Computed values

InGaZnO4 (amorphous, quench rate = 270 K/ps), Zn atom (bonded to 4 O; 3.58 Å from the defect) at an O vacancy (charge +2; the missing O was bonded to 2 In and 2 Zn; nearest metals In at 2.4 Å, Zn at 2.4 Å, In at 2.4 Å, Zn at 2.5 Å and Zn at 3.2 Å)
functional: r2SCAN meta-GGA
remark: not checked against measurements; a learned potential made the glass; without the cell's charged background, about 0.2 eV higher per unit of positive charge; with the core hole its sign may differ
initial-state Zn 1s binding-energy shift (relative to its element's mean in the defect-free film): 0.01 eV
initial-state Zn 1s binding-energy shift (relative to the same atom without the defect): -0.06 eV